{"compound": "InGaZnO₄ in a low-density amorphous state at 5.24 g/cm³", "system": "96 O atoms, sample 2, generated by quenching, no defect introduced", "method": "LAK on r2SCAN geometries", "remark": "such values missed their lab check; a learned potential made the glass", "all-site mean magnitude of C_Q (e²qQ/h) for ¹⁷O [MHz]": 3.59, "mean absolute ¹⁷O quadrupolar coupling constant C_Q over the 55 sites coordinated by 3 metal atoms [MHz]": 4.35, "mean absolute ¹⁷O quadrupolar coupling constant C_Q over the 41 sites coordinated by 4 metal atoms [MHz]": 2.57}